At the PBE0@PBE level, PbHgS$_2$ (space group #160) shows a calculated band gap of 2.08 eV.

According to PBEsol, ordered SrHf$_{0.5}$Ti$_{0.5}$O$_3$ (space group #38) (remark: doubtful) has a hole mass (harmonic mean over directions) of 1.352 m_e.